Simulation summary

Crystal; Symmetry; System; Functional; Lowest optical phonon at the zone centre (negative if imaginary) [cm⁻¹]
Cu2InAlS2Se2; C2; -; DFT-HSE06; 62.91
La3AuS6; P-1, No. 2; biaxially strained by -1.2% in the (001) plane; DFT-PBEsol; 30.82
V2NAs; P63/mmc, No. 194; -; PET-OMAD-S (machine-learned potential); 117.8
HfFeIrZn; F-43m; -; DFT-PBEsol; 158.5